* GaIn8La2 in P4/mmm: DFT (r2SCAN) average atomic basin volume of lanthanum from Bader analysis 24.0 Å^3, average atomic basin volume of indium from Bader analysis 28.1 Å^3, average atomic basin volume of gallium from Bader analysis 20.3 Å^3